Calculated properties

Compound & System & Theory & Remark & Result \\
\hline
the reaction H2O* → OH* + H* on Ru(0001) precovered with 1.9 (EtCp) per nm² & 1.59 nm² cell & harmonic transition-state theory on rev-vdW-DF2 & this method missed its lab check on clean surfaces' barriers & 200 °C forward rate constant, log10(k/s⁻¹) 8.0; 300 °C forward rate constant, log10(k/s⁻¹) 8.8; 400 °C forward rate constant, log10(k/s⁻¹) 9.4; log10 of the reverse rate coefficient in s⁻¹ per surface site at 300 °C, for unit coverages of the reacting species 3.9 \\
reaction Mo((CH3)3CN)(N(CH3)2)2* → Mo(N(CH3)2)2* + (CH3)3CN* on Mo(321) & - & harmonic transition-state theory on rev-vdW-DF2 & this method missed its lab check on barriers & 200 °C forward rate constant, log10(k/s⁻¹) 8.7; 300 °C forward rate constant, log10(k/s⁻¹) 9.4; 400 °C forward rate constant, log10(k/s⁻¹) 9.9; log10 of the reverse rate coefficient in s⁻¹ per surface site at 300 °C, for unit coverages of the reacting species 1.3 \\
SiH2N(CH3)2* -> SiHN(CH3)2* + H* on RhSi(011) with the MnP structure, Si-terminated, in the b < a < c setting & - & harmonic transition-state theory on r2SCAN+rVV10//rev-vdW-DF2 & the same calculation in rev-vdW-DF2 missed its lab check on barriers & 200 °C forward rate constant, log10(k/s⁻¹) 8.1; 300 °C forward rate constant, log10(k/s⁻¹) 9.1; 400 °C forward rate constant, log10(k/s⁻¹) 9.7; log10 of the reverse rate coefficient in s⁻¹ per surface site at 300 °C, for unit coverages of the reacting species 9.4 \\
the reaction CHCHCHCHC* → CHCHCHC* + CH* on Si-terminated C54-TiSi2(111) & - & harmonic transition-state theory on r2SCAN+rVV10//rev-vdW-DF2 & the same calculation in rev-vdW-DF2 missed its lab check on barriers; the surface itself rearranges & 200 °C forward rate constant, log10(k/s⁻¹) -0.2; 300 °C forward rate constant, log10(k/s⁻¹) 2.0; 400 °C forward rate constant, log10(k/s⁻¹) 3.6; log10 of the reverse rate coefficient in s⁻¹ per surface site at 300 °C, for unit coverages of the reacting species 2.9 \\
H2_ad → 2 H_ad on Ir(111) with a preadsorbed O layer of 9.7 atoms nm⁻² & 1.03 nm² cell & harmonic transition-state theory on r2SCAN+rVV10//rev-vdW-DF2 & the same calculation in rev-vdW-DF2 missed its lab check on clean surfaces' barriers; the barrier may be too high, as the path starts above the reactants' lowest state; a stray imaginary mode, so a lower structure may lie near; the layer rearranges into a higher form than its reference, and a lower one may exist; the search may have missed a lower arrangement of the layer; DFT didn't follow the whole path & 200 °C forward rate constant, log10(k/s⁻¹) 8.4; 300 °C forward rate constant, log10(k/s⁻¹) 9.0; 400 °C forward rate constant, log10(k/s⁻¹) 9.5; common logarithm of the reaction probability per surface collision from the gas phase at 300 °C, layer blocking not included -2.6 \\
elementary step RhCl(CO)2* → Rh(CO)2* + Cl* at the Al/Rh-terminated (110) surface of RhAl & - & harmonic transition-state theory on r2SCAN+rVV10//rev-vdW-DF2 & the same calculation in rev-vdW-DF2 missed its lab check on barriers; it probably has a faster way to split; no saddle was found on the path & 200 °C forward rate constant, log10(k/s⁻¹) 12.5; 300 °C forward rate constant, log10(k/s⁻¹) 12.8; 400 °C forward rate constant, log10(k/s⁻¹) 13.0; log10 of the reverse rate coefficient in s⁻¹ per surface site at 300 °C, for unit coverages of the reacting species 5.6; log10 γ at 300 °C, γ = reaction probability per gas-surface collision 0.0 \\
reaction CuH* + H* → Cu* + H2* on Al-terminated θ-CuAl2(001) & - & harmonic transition-state theory on optB88-vdW//rev-vdW-DF2 & the same calculation in rev-vdW-DF2 missed its lab check on barriers; the saddle is only one stage's, and another may be higher; a lower minimum lies just before the saddle; DFT didn't follow the whole path & log₁₀(k1/s⁻¹), forward step, per site with θ = 1 for each adsorbed reactant, T = 200 °C 5.3; log₁₀(k1/s⁻¹), forward step, per site with θ = 1 for each adsorbed reactant, T = 300 °C 6.8; log₁₀(k1/s⁻¹), forward step, per site with θ = 1 for each adsorbed reactant, T = 400 °C 7.8 \\
CH2C(C)O(ads) → CH2CO(ads) + C(ads) on Rh(111) & - & harmonic transition-state theory on RPBE//rev-vdW-DF2 & - & 200 °C forward rate constant, log10(k/s⁻¹) 10.1; 300 °C forward rate constant, log10(k/s⁻¹) 10.8; 400 °C forward rate constant, log10(k/s⁻¹) 11.2; log10 of the reverse rate coefficient in s⁻¹ per surface site at 300 °C, for unit coverages of the reacting species 7.7 \\
CH3C(O)NCH2* → CH3C(O)NCH* + H* on Ni(111) & - & harmonic transition-state theory on r2SCAN+rVV10//rev-vdW-DF2 & the same calculation in rev-vdW-DF2 missed its lab check on barriers & 200 °C forward rate constant, log10(k/s⁻¹) 7.1; 300 °C forward rate constant, log10(k/s⁻¹) 8.2; 400 °C forward rate constant, log10(k/s⁻¹) 8.9; log10 of the reverse rate coefficient in s⁻¹ per surface site at 300 °C, for unit coverages of the reacting species 7.9; log10 γ at 300 °C, γ = reaction probability per gas-surface collision 0.0 \\
decomposition of adsorbed Mo(NH)I2 to adsorbed MoI2 and NH over the Mo/N-terminated (001) surface of β-Mo2N & - & harmonic transition-state theory on RPBE//rev-vdW-DF2 & the program warned about an electronic state & 200 °C forward rate constant, log10(k/s⁻¹) 3.3; 300 °C forward rate constant, log10(k/s⁻¹) 4.9; 400 °C forward rate constant, log10(k/s⁻¹) 6.1; log10 of the reverse rate coefficient in s⁻¹ per surface site at 300 °C, for unit coverages of the reacting species 6.8 \\
elementary step Ti(NH2)I* → Ti(NH)I* + H* at the N/Ti-terminated (100) surface of TiN & - & harmonic transition-state theory on optB88-vdW//rev-vdW-DF2 & the same calculation in rev-vdW-DF2 missed its lab check on barriers; the barrier may be too low, as DFT didn't follow the whole path & 200 °C forward rate constant, log10(k/s⁻¹) 5.5; 300 °C forward rate constant, log10(k/s⁻¹) 6.8; 400 °C forward rate constant, log10(k/s⁻¹) 7.7; log10 of the reverse rate coefficient in s⁻¹ per surface site at 300 °C, for unit coverages of the reacting species 10.1 \\
oxygen transfer from adsorbed MoO2Br to the Si-terminated (10-11) surface of hexagonal MoSi2 to form adsorbed MoOBr & - & harmonic transition-state theory on rev-vdW-DF2 & this method missed its lab check on barriers; no saddle, as the path falls straight to the products & 200 °C forward rate constant, log10(k/s⁻¹) 3.2; 300 °C forward rate constant, log10(k/s⁻¹) 4.8; 400 °C forward rate constant, log10(k/s⁻¹) 6.0; log10 of the reverse rate coefficient in s⁻¹ per surface site at 300 °C, for unit coverages of the reacting species 4.6 \\
dissociation of adsorbed NbF3 into NbF2* and F* on Si-terminated NbSi2(10-12) & - & harmonic transition-state theory on r2SCAN+rVV10//rev-vdW-DF2 & the same calculation in rev-vdW-DF2 missed its lab check on barriers; the surface itself rearranges; no saddle, as the path falls straight to the products & 200 °C forward rate constant, log10(k/s⁻¹) 10.3; 300 °C forward rate constant, log10(k/s⁻¹) 10.7; 400 °C forward rate constant, log10(k/s⁻¹) 11.0; log10 of the reverse rate coefficient in s⁻¹ per surface site at 300 °C, for unit coverages of the reacting species 8.4 \\
CH3N(CH2)CH3* → CH3N(CH)CH3* + H* on Cu(111) & - & harmonic transition-state theory on rev-vdW-DF2 & this method missed its lab check on barriers & 200 °C forward rate constant, log10(k/s⁻¹) 3.4; 300 °C forward rate constant, log10(k/s⁻¹) 5.2; 400 °C forward rate constant, log10(k/s⁻¹) 6.5; log10 of the reverse rate coefficient in s⁻¹ per surface site at 300 °C, for unit coverages of the reacting species 8.5 \\
the reaction SiF2I* → SiFI* + F* on Ni/Si-terminated NiSi(111) & - & harmonic transition-state theory on optB88-vdW//rev-vdW-DF2 & the same calculation in rev-vdW-DF2 missed its lab check on barriers & 200 °C forward rate constant, log10(k/s⁻¹) 4.0; 300 °C forward rate constant, log10(k/s⁻¹) 5.4; 400 °C forward rate constant, log10(k/s⁻¹) 6.5 \\
dissociation of adsorbed AlFI into AlI* and F* on Al-terminated Al3Ta(110) & - & harmonic transition-state theory on rev-vdW-DF2 & this method missed its lab check on barriers & 200 °C forward rate constant, log10(k/s⁻¹) 6.1; 300 °C forward rate constant, log10(k/s⁻¹) 7.3; 400 °C forward rate constant, log10(k/s⁻¹) 8.2 \\
the reaction C2H2* → CHC* + H* on W(110) & - & harmonic transition-state theory on rev-vdW-DF2 & this method missed its lab check on barriers & 200 °C forward rate constant, log10(k/s⁻¹) 2.6; 300 °C forward rate constant, log10(k/s⁻¹) 4.5; 400 °C forward rate constant, log10(k/s⁻¹) 5.9; log10 of the reverse rate coefficient in s⁻¹ per surface site at 300 °C, for unit coverages of the reacting species 3.6; log10 γ at 300 °C, γ = reaction probability per gas-surface collision 0.0 \\